First-principles data

Crystal & Space group & Case & Method & Result \\
\hline
Al4B2N2As3P & P1 & - & PET-OMAD-S (machine-learned potential) & V/N 15 A^3/atom \\
Bi$_{4}$Se$_{3}$Te$_{3}$ & R3m & - & rev-vdW-DF2 & V/N 32 A^3/atom \\
Sn3S2Se & C2/c & - & WC & V/N 24 A^3/atom \\
IrCu2Al4 & Cmmm & - & PET-OMAD-S (machine-learned potential) & lowest zone-centre optic mode frequency (negative when imaginary) 86.62 cm^-1 \\
CuBS2 & P21 & +0.75% uniaxial strain along [001] & r2SCAN & strain-induced change in total energy 0.241 meV per atom; tension-positive uniaxial stress 0.768 GPa \\
Cs$_{2}$AuBi & Cmcm & - & PBEsol & m$_{h}$* (harmonic average over directions) 1.129 m₀; G$_{Hill}$ 4.42 GPa; E$_{VRH}$ 11.89 GPa; Poisson's ratio (Voigt–Reuss–Hill average) 0.344; polycrystalline longitudinal elastic wave velocity v$_{l}$ 1.683 km s⁻¹ \\
AuNi$_{2}$Sn$_{3}$ & P6$_{3}$/mmc & - & r2SCAN & V/N 19 A^3/atom \\
LiTiIrSi & F$\bar{4}$3m & - & PBEsol & static ε$_{r}$ 30 \\